First-principles data

Cd3MgZn2O6 (P31m) by r2SCAN+rVV10 => atomic volume 13.8 Å3/atom
orthorhombic ordered Sn0.5Ge0.5Te (No. 31), biaxial ε∥ = +1.6%, (010) plane by rVV10 => unit cell dimension a 4.467 Å, cell length b 12.16 Å, c-axis lattice parameter 4.829 Å, mass per unit volume 5.655 g/cm³, ⟨dNN⟩ 2.910 Å, shortest Te nearest-neighbour distance 2.806 Å
monoclinic SbTaBr8 (No. 10) by DFT-LDA (remark: doubtful: it includes the strain energy of another functional's geometry) => heat of formation -1.07 eV/atom
monoclinic ordered AlSe0.625S0.375 (No. 8) by PET-OMat-S+D3(BJ) (machine-learned potential) => atomic volume 23.4 Å3/atom
TiSiC2 (P3m1), +1% biaxial strain in the (0001) plane by GW (G0W0@PBEsol) => calculated bandgap energy 1.77 eV
zinc-blende AlP (No. 216), biaxial ε∥ = +2%, (111) plane by DFT (PBEsol) => εs 10.8; vs lab value: unstrained AlP (zincblende, F-43m): static permittivity = 9.8 (298 K)
tetragonal PbHgSeTe (No. 123), under 2 GPa by SCAN => density of states within about 0.2 eV of the Fermi energy 0.256 states/eV per atom, mean Fermi velocity ⟨vF⟩ 7.350 10⁵ m/s
VTe2 (vanadium telluride), ultrathin sheet, +2.25% in-plane uniaxial strain perpendicular to the shortest lattice vector by DFT (PBE) => workfunction 4.61 eV
ZrNbF6 (Fm-3m) by DFT (PBEsol) => unit cell dimension a 8.240 Å, mass per unit volume 3.540 g/cm³, ⟨dNN⟩ 2.058 Å, shortest Zr nearest-neighbour distance 2.057 Å, longest Zr–neighbour distance in the first coordination sphere 2.057 Å
monoclinic TaNb2N3 (tantalum niobium nitride) (No. 8), biaxial ε∥ = -1.6%, (001) plane by DFT (PBE) => density of states within about 0.2 eV of the Fermi energy 0.088 states/eV per atom
ScGa4Al3N8 (Pm) by r2SCAN meta-GGA => atomic volume 11.4 Å3/atom
hexagonal intermetallic KNi2Hg9 (No. 191) by MACE-MPA-0 (machine-learned potential) => Hill-averaged shear modulus GH 7.59 GPa, Hill-averaged Young's modulus 20.86 GPa, elastic constant C11 42.90 GPa, elastic constant C12 33.30 GPa, elastic constant C13 17.98 GPa, elastic constant C33 33.29 GPa
orthorhombic Mo3ReS8 (molybdenum rhenium sulfide) (No. 25) by optB88-vdW => density of states within about 0.4 eV of the Fermi energy 0.243 states/eV per atom
monoclinic ordered Hf0.5Ti0.5Se2 (No. 11) by HSE03 => calculated minimum direct energy gap 0.945 eV
CsCl-type TiRu by TPSS => density of states within about 0.2 eV of the Fermi energy 0.254 states/eV per atom, mean Fermi velocity ⟨vF⟩ 7.258 10⁵ m/s
cubic AlSb (aluminum antimonide) (No. 216) by MACE-MPA-0+D3(BJ) (machine-learned potential) => Hill-averaged shear modulus GH 25.43 GPa, Hill-averaged Young's modulus 67.09 GPa, elastic constant C11 83.92 GPa, elastic constant C12 50.67 GPa, elastic constant C44 33.82 GPa, Poisson's ratio (Hill) 0.319; vs lab value: shear modulus = 31.1 GPa (zincblende, isotropic polycrystal average), Young's modulus = 79.4 GPa (zincblende, isotropic polycrystal average), C11 = 89.39 GPa (sphalerite, 300 K, ultrasonic wave propagation), C12 = 44.27 GPa (single crystal, 300 K), C44 = 41.55 GPa (sphalerite, 300 K, ultrasonic wave propagation), Poisson's ratio = 0.33 (zincblende)